Zr2CrFe3 (R-3m) by r²SCAN+rVV10 (remark: not the ground state; doubtful) → formation energy 0.0 eV atom⁻¹